| compound | space group | system | lab value | method | remark | result |
|---|---|---|---|---|---|---|
| CaPtGeH | P4/nmm, No. 129 | - | - | BEEF-vdW | - | formation enthalpy -0.6 eV per atom |
| InAlS3 | R3c, No. 161 | - | - | HSE06 | - | calculated band gap 2.6 eV |
| cubic diamond (C) | - | uniaxial [111] strain of +1.2% | unstrained C (diamond, Fd-3m): highest zone-centre phonon = 1332.3 cm⁻¹ (triply degenerate, only first-order mode, Raman) | r²SCAN | without LO-TO splitting | ω_max(Γ) 1320 1/cm |
| InGaS2Se | Cm, No. 8 | - | - | HSE06 | - | calculated band gap 1.3 eV |
| V4NiGa | Cmmm, No. 65 | - | - | HSE06 | - | lowest ω_opt(Γ) (< 0 if imaginary) -83.27 1/cm |
| CuAgSe4O10 | P-1, No. 2 | - | - | rVV10 | - | cell length a 5.416 Å; cell length b 6.677 Å; unit-cell edge length c 7.605 Å; calculated density 4.508 g/cc; average nearest-neighbor distance 1.777 Å |
| CaIn4Zn2 | I4/mmm, No. 139 | - | - | r²SCAN+SOC | - | formation enthalpy -0.2 eV per atom |
| AgAlTe2 | R-3m | - | - | RPA@r²SCAN | - | formation enthalpy -0.3 eV per atom |